Computed values

Crystal; System; Method; Remark; ΔE_pen of the molecule through the layer, relative to the free gas-phase molecule [eV]
AlH(CH3)2/CoAl(110) adsorption system (Al/Co-terminated, 6.6 CH3/nm² preadsorbed); simulation cell of 0.91 nm² in the surface plane; rev-vdW-DF2; a rough estimate, and no saddle; 0.31
Ir(MeCp)(chd) adsorbed on Ir(211) precovered with 7.7 NH per nm²; 1.82 nm² cell, chd: 1,3-cyclohexadiene; optB88-vdW//rev-vdW-DF2; "a rough estimate, and no saddle; the path's top lies elsewhere"; 0.86
Sc(Me-amd)3 adsorbed on Al/Sc-terminated Al3Sc(111) precovered with 6.9 CH3 per nm²; 2.03 nm² cell, Me-amd: N,N'-dimethylacetamidinate; rev-vdW-DF2; "a rough estimate, and no saddle; the path's top lies elsewhere"; 1.11
SiH4 on the (321) surface of molybdenum precovered with 10.8 fluorine atoms per nm²; simulation cell of 1.11 nm² in the surface plane; r²SCAN+rVV10//rev-vdW-DF2; "a rough estimate, and no saddle; the path's top lies elsewhere"; 0.21
H2* on Al3Ti(110) (Al-terminated) with 11.4 Cl per nm² pre-adsorbed; simulation cell of 1.4 nm² in the surface plane; optB88-vdW//rev-vdW-DF2; "the layer has a lower arrangement that the search missed; may include a further rebuilding of the surface; a rough estimate, and no saddle"; 1.27